Formula	System	Method	Remark	D_0 [eV]
gas-phase dissociation AlCl(OtBu) → AlCl + OtBu	-	PBE0-D3(BJ)//ωB97X-D3(BJ)	not checked against measurements	2.88
gas-phase dissociation Mo(C4H6) → Mo + 1,3-C4H6	ligand: butadiene	ωB97M-V//ωB97X-D3(BJ)	not checked against measurements; a ground state's spin is unsure	1.16